First-principles data

- gallium nitride, Be-vacancy pair (Be_Ga–V_Ga), charge -2, spin 1, about C1 symmetry, nucleus: Ga with 4 N at 1.92 to 1.96 Å, 5.23 Å from the atom with the most spin: DFT-HSE06 (remark: the isotropic part lacks core polarization) gallium-69 hyperfine parameter along the principal axis of weakest coupling -49.8 MHz, middle principal value of A(⁶⁹Ga) by magnitude -51.2 MHz, largest-magnitude principal value of the ⁶⁹Ga hyperfine tensor -51.4 MHz
- 4H-SiC in P63mc, Ga on Si's site next to N on C's site, in its lowest form at each charge: DFT-HSE06 (remark: not checked against measurements) change in defect formation energy at -1.5% volumetric strain under hydrostatic deformation, charge state 0 33 meV, change in defect formation energy at +1.5% volumetric strain under hydrostatic deformation, charge state 0 -33 meV, strain-induced shift in formation energy under -2% in-plane biaxial strain on (001), charge state q = 0 72 meV, strain-induced shift in formation energy under +2% in-plane biaxial strain on (001), charge state q = 0 -78 meV, ΔEf (q = 0) at -1% strain under uniaxial stress along [100] 14 meV, ΔEf (q = 0) at +1% strain under uniaxial stress along [100] -16 meV
- zinc oxide, Bi-for-Zn substitution (Bi_Zn), net spin moment: 0 μB for charge +3, 1 μB for charge +2: DD-r2SCAN charge-state transition level (+2/+3) referenced to the VBM 0.50 eV, charge-state transition level (+2/+3) under the CBM 2.85 eV
- Pca2_1 HfO2 (010) slab in vacuum (6 cation layers), P ∥ c, 1 H2O(ads) per face, 26 Å² cell: HSE06 on r2SCAN+rVV10 geometries (remark: not checked against measurements; the bare film is only metastable; sensitive to the arrangement of H) IE shift vs. bare film (from bulk Ev, avg. of both faces) -0.84 eV
- TiO2(001) (anatase, hydroxylated, terminal OH at 4.7 nm⁻²), O atom (in C3H9O3Ti; bonded to C and Ti, and to Ti of the surface) of the adsorbed product of the step O-H* + Ti(OMe)4 → O-Ti(OMe)3* + MeOH, θ = 0.78 nm⁻²: r2SCAN ΔSCF on r2SCAN+rVV10 geometries (remark: not checked against measurements; the real surface's full reconstruction is left out; the product may have lower forms) core-level O 1s binding-energy shift (relative to O bonded to C and Ti in gaseous Ti(OMe)4) 0.31 eV, initial-state part of the O 1s shift (relative to O bonded to C and Ti in gaseous Ti(OMe)4) 1.71 eV, final-state (screening) part of the O 1s shift (relative to O bonded to C and Ti in gaseous Ti(OMe)4) -1.40 eV
- alpha-alumina in R-3c, #167, C-Mg pair (C_Al–Mg_Al), charge -1, C1 symmetry, atom: the defect's C, with 3 O as neighbours: DFT-r2SCAN highest local vibrational mode (LVM) frequency with only this atom allowed to move 986 cm-1, single-atom vibrational frequency along the axis of intermediate stiffness with all other atoms frozen 903 cm-1, single-atom vibrational frequency in the softest direction with all other atoms frozen 582 cm-1
- gaseous BMe(NEt2), name: (diethylamido)(methyl)boron: binary-encounter-Bethe (BEB) theory on Hartree-Fock orbitals with an ωB97M-V threshold (remark: this method missed its lab check) maximum total ionisation cross section by electron impact 17.7 Å²
- rhombohedral lanthanum aluminate in R-3c, #167, N-Si pair (N_O–Si_Al), charge 0, C1 symmetry, local vibrational mode: the only one, mainly a stretch of Si-N: HSE06 at r2SCAN's lattice (remark: its lab check passed, but had no case like this) ω_harm 860 cm-1